Calculated properties

With PBEsol, we obtain for AsP3Pt2 (space group P21, #4) a B_0 of 185 GPa.
Calculations on Ge3SeSnTe3 (space group Pm, #6) with rVV10 yield a B_0 of 24 GPa.
With PET-MAD-S 1.6 (machine-learned potential), we obtain for F4GaTl (space group P4/mmm, #123) a B_0 of 63 GPa.
With HSE06, we obtain for AgGeY2 (space group Amm2, #38) a B_0 of 74 GPa.
With PBEsol, we obtain for Br4K2Pb (space group C2/m, #12) a B_0 of 14 GPa.
With PET-OMat-S+D3(BJ) (machine-learned potential), we obtain for Ba2MnH7 (space group Cm) a B_0 of 39 GPa.
With PBEsol, we obtain for F2Mn2OSe2Sr2 (space group I4/mmm, #139) a B_0 of 68 GPa.
Calculations on Ir2Ti (space group Cmmm, #65) with PET-OMat-S (machine-learned potential) yield a B_0 of 255 GPa.
With rVV10, we obtain for Re4S5Se3 (space group P3m1) a B_0 of 37 GPa.
Calculations on Nb3Sn2Ta (space group Amm2, #38) with PET-OMat-S (machine-learned potential) yield a B_0 of 151 GPa.
With PBEsol, we obtain for CdHg6Te7 (space group R3m, #160) a B_0 of 42 GPa.
With PBEsol, we obtain for Al3CuSi2Zr3 (space group P-62m, #189) a B_0 of 136 GPa.
Calculations on MgGa2Se4 (magnesium gallium selenide) (space group I-42m, #121) with PET-OMat-S (machine-learned potential) yield a B_0 of 35 GPa.
Calculations on HfZr4TaN6 (space group P3m1) with PBEsol yield a B_0 of 281 GPa.
With PBEsol, we obtain for Al4As2PSb (space group I-42m, #121) a B_0 of 70 GPa.
Calculations on VCrW (space group I4mm) with PBEsol yield a B_0 of 267 GPa.
With PET-OMat-S (machine-learned potential), we obtain for AlGa4InP4Sb2 (space group C2, #5) a B_0 of 60 GPa.
With PET-OMat-S (machine-learned potential), we obtain for Ag3AuBa2Bi4Ca2 (space group Cm, #8) a B_0 of 35 GPa.
With PBEsol, we obtain for YAu2Ge2 (space group I4/mmm) a B_0 of 109 GPa.
Calculations on Fe6Ge2La3Si (space group C2/m, #12) with PET-OMat-S (machine-learned potential) yield a B_0 of 91 GPa.
With PBEsol, we obtain for Na2ScInCl6 (space group R3) a B_0 of 20 GPa.
Calculations on AuTa (space group Pmmn, #59) with LDA yield a B_0 of 230 GPa.
Calculations on Al2Ga2InSb5 (space group I-4m2, #119) with PBEsol0 yield a B_0 of 58 GPa.
With PET-OMat-S (machine-learned potential), we obtain for Cu2ZnGeSe3Te (space group Cm) a B_0 of 56 GPa.